* eta-AuSn4 [Ccce], (010) face, 5.9 Å thick film: vdW-DF-C09 work function Φ 3.74 eV
* YZn2Ga, (10-10) film, about 7 Å thick (on the ordered crystal's own axes), with La for the outermost Y: HSE06 work function Φ 2.58 eV
* intermetallic MoRh2Cu [I4/mmm], (100) face, 5.8 Å thick film: r²SCAN work function Φ 4.80 eV
* intermetallic Ti2Pt, (100)-oriented film, approximately 8 Å thick, with Ag on the outermost Pt sites: HSE06 work function Φ 3.66 eV
* Pt2Ni2Cu5Al [C2], (100) surface, 8.4 Å film: HSE06 work function Φ 4.86 eV
* YPd2ZnGa2 [P-3m1], (11-20) surface, 6.4 Å film: HSE06 work function Φ 4.25 eV
* LaNiSiN [P4/nmm], (100) surface, 3.8 Å film: BEEF-vdW work function Φ 3.26 eV
* intermetallic BaMgAu2Zn, (100)-oriented film, thickness: approx. 9 Å: MVS work function Φ 3.34 eV
* NbSn2 [I4/mcm], (101) surface, 10.8 Å film: PBEsol work function Φ 4.34 eV
* intermetallic Y4AgZn [P4/mmm], (101) face, 10.2 Å thick film: HSE06 work function Φ 2.93 eV
* Heusler InPt2Sc, (110) face, 9.2 Å thick film: r²SCAN (remark: doubtful) work function Φ 4.14 eV
* rhodium cobalt selenide (Rh2CoSe6) [C2/m], (110) face, 14.3 Å thick film: HISS work function Φ 5.57 eV
* ZrAg4, (110) film, about 14 Å thick ({210} on the underlying cubic axes), with Au for the outermost Ag: r²SCAN work function Φ 4.79 eV
* HfZrS2Te2, neutral S vacancy in a sheet, 36-atom cell: r²SCAN work function Φ 4.78 eV
* ScPtAl [Pnma], (001) surface, 15.0 Å film: r2SCAN+SOC work function Φ 3.58 eV
* Pd5Se [C2/m], (010) surface, 10.8 Å film: HSE06 work function Φ 5.09 eV